Calculated properties

[HSE06 hybrid DFT] CaAgF3(11-20) surface (space group R3c), 8.9-Å-thick slab: EA = 2.90 eV
[PBEsol+D3(BJ)] Ga6PAs5(100) surface (space group C2), 17.9-Å-thick slab: EA = 4.11 eV
[DFT-LDA] Zn2HfO4(010) surface (space group Pbam), 4.8-Å-thick slab: EA = 3.41 eV
[HSE06 hybrid DFT] BeZnS2(100) surface (space group Pna2_1), 9.3-Å-thick slab: EA = 2.55 eV